Calculated properties

| Compound | Method | Shortest bond from adsorbate C to surface Cu [Å] | Shortest bond from adsorbate O to surface Cu [Å] | Longest C-H bond length within the adsorbate [Å] | C-C bond length within the adsorbate [Å] | C-O bond length within the adsorbate [Å] | O-H bond length within the adsorbate [Å] |
|---|---|---|---|---|---|---|---|
| Cu(111) with adsorbed CH₃CHOH | rev-vdW-DF2 | 2.03 | 2.22 | 1.11 | 1.51 | 1.46 | 0.98 |